First-principles data

compound  symmetry  method  remark  result  lab value
Si: the Si(001) surface with 1 B, 2 P and 2 H added, and 2 Si removed, structure 518438  -  r2SCAN  -  energy from the start -0.47 eV  -
Tm2S3  Pnma  r2SCAN  -  density 7.01 g/cm³; energy above competing phases 30 meV/atom  density = 6.83 g/cm³ (III, Sb2S3 type, single crystal, directly measured density)
Li2CeAs2  P-3m1  r2SCAN+rVV10  -  magnetic moment 0.00 μB per atom  -
NbC/AlN/GaN heterostructure at −2.2% strain with 12 monolayers of AlN and In in atomic layer 3 of the channel  -  PBEsol  planes in order from the GaN  sheet density 21.6 10¹²/cm²; mean barrier height 2.11 eV; least buckling of a nitride plane 0.60 Å; depth of the electron gas 5.74 Å; subband splitting 1.16 eV  -
Li2ZnCl4  I4/mmm  r2SCAN  -  density 2.79 g/cm³; energy above competing phases 52 meV/atom; cohesive energy 3.13 eV/atom  -
CaAl4  I4/mmm  r2SCAN  -  formation energy -0.22 eV per atom  -
Na3VO4  Pmn21  r2SCAN  -  calculated least direct gap 4.55 eV  -
NaBaBi  P-62m  r2SCAN+rVV10  -  formation energy -0.97 eV per atom  -